Computed values

cubic Au (space group Fm-3m), Au-site Pt impurity at the 60° dislocation (b = 1/2⟨110⟩), Burgers vector 1/2⟨110⟩, line along ⟨110⟩, glide plane (111), one defect per 8.7 Å of line
functional: PBEsol
Pt nearest-neighbour distance at the dislocation core: 2.74 Å
Löwdin atomic charge of Pt at the dislocation core: -0.12 e
distance r from the core center, most stable site: 5.8 Å
excess Voronoi volume of its most stable site in the clean dislocation core: -1.2 %